initially adsorbate-free Mo(100) slab with F added at an areal density of 10.1 nm⁻², recoil ejection of F from the surface, kick along the outward normal to the F atom, which has 2 F-Mo bonds to the surface and is outermost, 0.79 nm² cell at 0 K, one trajectory after a recoil of 5.968 eV
functional: r2SCAN molecular dynamics
fluorine height increase Δh at 7.12 fs: 0.54 Å
fluorine height increase Δh at 15.32 fs: 1.07 Å
fluorine height increase Δh at 23.57 fs: 1.51 Å
fluorine height increase Δh at 35.72 fs: 2.04 Å
fluorine height increase Δh at 50.2 fs: 2.57 Å
fluorine height increase Δh at 63.61 fs: 3.02 Å